Calculated properties

At the AMSET (on HSE06's bands) level, CaGa2Si2As2 (R-3m, #166) (wavelength: 850, thickness: 1000, diameter: 20, bias: 1, gap: HSE06, bands: hse06) shows a mobility of electrons in the photodiode of 344.4 cm²/(V s) and a mobility of holes in the photodiode of 677.9 cm²/(V s).
According to AMSET (on r²SCAN's bands), MgInAlTe4 (I-4, #82) (wavelength: 430, thickness: 400, diameter: 20, bias: 0.8, gap: HSE06, bands: semilocal) has a mobility of electrons in the photodiode of 75.4 cm²/(V s) and a mobility of holes in the photodiode of 42.0 cm²/(V s).
At the AMSET (on HSE06's bands) level, CeMgSbN (P4/nmm, #129) shows a mobility of electrons in the photodiode of 2.3 cm²/(V s) and a mobility of holes in the photodiode of 139.1 cm²/(V s).
According to AMSET (on HSE06's bands), Y3C2Cl (P-3m1, #164) (wavelength: 850, thickness: 600, diameter: 5, bias: 1.2, gap: HSE06, bands: hse06) has a mobility of electrons in the photodiode of 67.1 cm²/(V s) and a mobility of holes in the photodiode of 28.8 cm²/(V s).